Calculated properties

1. O vacancy decorated with 2 H atoms near the amorphous SiO₂/amorphous InGaZnO₄ interface, in the amorphous InGaZnO₄, 3.3 Å away from interface 1: HISS (remark: one site in one model; includes a wider rearrangement of the stack; not checked against measurements) energy released on binding 2 free H atoms, for E_F = E_CBM of amorphous InGaZnO₄ 4.69 eV
2. O vacancy decorated with 2 H atoms near the amorphous HfO₂/amorphous InGaZn₄O₇ interface, in the amorphous InGaZn₄O₇, 6.7 Å away from interface 1: HSE06 (remark: one site in one model; a lower structure may be missing; the passivant doesn't stay bonded at the defect; includes a wider rearrangement of the stack; not checked against measurements) binding energy of 2 H relative to free atoms (positive = bound), with the Fermi level at the valence band maximum of amorphous InGaZn₄O₇ 9.27 eV, binding energy of 2 H relative to free atoms (positive = bound), with the Fermi level at midgap of amorphous InGaZn₄O₇ 6.80 eV, energy released on binding 2 free H atoms, for E_F = E_CBM of amorphous InGaZn₄O₇ 4.32 eV
3. V_Ga + 2H complex near the amorphous HfO₂/amorphous InGa₃Zn₂O₈ interface, in the amorphous InGa₃Zn₂O₈, 3.0 Å away from interface 1: HISS (remark: one site in one model; the defect moves or rebonds away from this site; includes a wider rearrangement of the stack; the passivant doesn't stay bonded at the defect; an unsure charge correction; not checked against measurements) E_bind(2 H) referenced to free atoms, positive for binding, q = +2 for both initial and final states 9.91 eV, E_bind(2 H) referenced to free atoms, positive for binding, q = +1 for both initial and final states 8.88 eV, binding energy of 2 H relative to free atoms (positive = bound), with the Fermi level at the valence band maximum of amorphous InGa₃Zn₂O₈ 9.63 eV
4. O vacancy decorated with 2 H atoms near the (001) interface of monoclinic HfO₂ on amorphous SiO₂, 1.5 Å from interface 1, on the monoclinic HfO₂ side: HSE06 (remark: one site in one model; the passivant doesn't stay bonded at the defect; includes a wider rearrangement of the stack; its depth differs with its charge; not checked against measurements) binding energy (positive if bound) relative to 2 free H atoms (Fermi level at the VBM of monoclinic HfO2) 10.63 eV
5. O vacancy decorated with 2 H atoms near the amorphous Al₂O₃/amorphous InGaZnO₄ interface, in the amorphous InGaZnO₄, 0.2 Å away from interface 1: HISS (remark: one site in one model; a lower structure may be missing; the passivant doesn't stay bonded at the defect; an unsure charge correction; its depth differs with its charge; not checked against measurements) binding energy of 2 H relative to free atoms (positive = bound), with the Fermi level at the valence band maximum of amorphous InGaZnO₄ 11.46 eV, binding energy of 2 H relative to free atoms (positive = bound), with the Fermi level at midgap of amorphous InGaZnO₄ 7.90 eV
6. O vacancy decorated with 2 H atoms near the amorphous Al₂O₃/amorphous InGa₃Zn₂O₈ interface, in the amorphous InGa₃Zn₂O₈, 0.3 Å away from interface 1: HISS (remark: one site in one model; includes a wider rearrangement of the stack; a lower structure may be missing; the passivant doesn't stay bonded at the defect; a nearby site is lower; a lower state of another sort isn't counted; an unsure charge correction; its depth differs with its charge; not checked against measurements) binding energy of 2 H relative to free atoms (positive = bound), with the Fermi level at the valence band maximum of amorphous InGa₃Zn₂O₈ 10.14 eV, binding energy of 2 H relative to free atoms (positive = bound), with the Fermi level at midgap of amorphous InGa₃Zn₂O₈ 6.33 eV
7. O vacancy decorated with 2 H atoms near the amorphous Al₂O₃/amorphous InGaZn₄O₇ interface, in the amorphous InGaZn₄O₇, 2.2 Å away from interface 1: r²SCAN (remark: one site in one model; a lower structure may be missing; not checked against measurements) E_bind(2 H) referenced to free atoms, positive for binding, q = +2 for both initial and final states 6.16 eV
8. In vacancy decorated with 2 H atoms near the amorphous HfO₂/amorphous In₃GaZn₂O₈ interface, in the amorphous In₃GaZn₂O₈, 3.2 Å away from interface 1: HISS (remark: one site in one model; includes a wider rearrangement of the stack; the passivant doesn't stay bonded at the defect; not checked against measurements) E_bind(2 H) referenced to free atoms, positive for binding, q = +1 for both initial and final states 8.91 eV, binding energy of 2 H relative to free atoms (positive = bound), with the Fermi level at midgap of amorphous In₃GaZn₂O₈ 9.15 eV
9. an O vacancy with added 2 H near the interface of amorphous HfO2 on amorphous In2O3, 2.4 Å into the amorphous In2O3 from interface 1: HSE06 (remark: one site in one model; a lower structure may be missing; the passivant doesn't stay bonded at the defect; a nearby site is lower; a lower state of another sort isn't counted; not checked against measurements) binding energy of 2 H relative to free atoms (positive = bound), with the Fermi level at the valence band maximum of amorphous In₂O₃ 9.55 eV, binding energy of 2 H relative to free atoms (positive = bound), with the Fermi level at midgap of amorphous In₂O₃ 7.51 eV, energy released on binding 2 free H atoms, for E_F = E_CBM of amorphous In₂O₃ 5.47 eV
10. an O vacancy with added 2 H near the interface of amorphous Al2O3 on amorphous SiO2, 1.2 Å into the amorphous Al2O3 from interface 1: HISS (remark: one site in one model; a nearby site is lower; a lower state of another sort isn't counted; includes a wider rearrangement of the stack; a lower structure may be missing; not checked against measurements) E_bind(2 H) referenced to free atoms, positive for binding, q = +2 for both initial and final states 5.09 eV, binding energy of 2 H relative to free atoms (positive = bound), with the Fermi level at midgap of amorphous Al₂O₃ 5.09 eV
11. an O vacancy with added 2 H near the interface of amorphous Al2O3 on bixbyite In2O3(001), 7.3 Å into the bixbyite In2O3 from interface 1: r²SCAN (remark: one site in one model; not checked against measurements) E_bind(2 H) referenced to free atoms, positive for binding, q = +2 for both initial and final states 5.00 eV, binding energy (positive if bound) relative to 2 free H atoms (Fermi level at the CBM of bixbyite In2O3) 5.00 eV